First-principles data

Fe2AlSi (Pm-3m) by DFT (r2SCAN) -> mean Bader charge (Fe) -1.18 e, mean Bader charge (Al) 2.11 e, mean Bader charge (Si) 0.24 e
Ag4MnSb2S6 (No. 14) by DFT (r2SCAN) -> mean Bader charge (Ag) 0.39 e, mean Bader charge (Mn) 1.30 e, mean Bader charge (Sb) 1.21 e, mean Bader charge (S) -0.88 e